compound; case; functional; result
w-AlN; Y–Y complex (Y(Al)–Y(Al)), charge -1, spin 1/2, about Cs symmetry; r²SCAN on HSE06 geometries; "net spin on all the Al atoms 0.24 electrons; net spin on all the N atoms 0.30 electrons; net spin on all the Y atoms 0.46 electrons"
corundum (Al2O3); Hf–N complex (Hf(Al)–N(O)), charge +1, spin 1/2, about C1 symmetry; PBEsol on HSE06 geometries; "net spin on all the Al atoms 0.01 electrons; net spin on all the Hf atoms 0.01 electrons; net spin on all the N atoms 0.72 electrons; net spin on all the O atoms 0.25 electrons"